Computed values

PET-OMat-S+D3(BJ) (machine-learned potential) gives LiNbO2 [P63/mmc] (-2% uniaxial strain along [11-20]) an E_strain of 4.862 meV per atom and an applied uniaxial stress (σ > 0 for tension) of -8.014 GPa.
RPA@r2SCAN gives VPd2Ag [P4/mmm] an E_f of -0.20 eV/atom.
HSE06 hybrid DFT gives Ga2Ni3W [P4/mmm, tetragonal] (remark: doubtful: it includes the strain energy of another functional's geometry) an E_f of -0.21 eV/atom.
optB86b-vdW gives RhCu [P4/nmm] an E_f of 0.04 eV/atom.